Within DFT (PBEsol), the (001) surface plane of Sc<sub>2</sub>Pt (#62) (4.1 Å film) is found to have a work function Φ of 2.0 eV.

The (001) surface plane of AgAl<sub>5</sub> (#10) (6.9 Å film) was studied in DFT (r2SCAN), where its work function Φ equals 4.1 eV.

The (100) surface plane of Ag<sub>2</sub>CuSn (#31) (6.9 Å film) was studied in DFT (PBEsol), where its work function Φ equals 4.6 eV.

Within DFT (PBEsol), the (100) surface plane of Hf<sub>4</sub>PtCd (#12) (17.3 Å film) is found to have a work function Φ of 4.2 eV.

Within DFT (r2SCAN), the (010) surface plane of W<sub>2</sub>MoCrN<sub>4</sub> (#8) (4.2 Å film) (remark: doubtful) is found to have a work function Φ of 4.4 eV.

The (101) surface plane of RuNi (#123) (8.5 Å film) was studied in BLYP, where its work function Φ equals 4.5 eV.

Within DFT (PBE), the (100) surface of FePtPd2Ni2 (C2) (8.7 Å film) is found to have a work function Φ of 5.0 eV.

A 2D form of Ga<sub>2</sub>SbAs (#99) (1 layer) was studied in PBEsol+D3 (remark: doubtful), where its work function Φ equals 4.6 eV.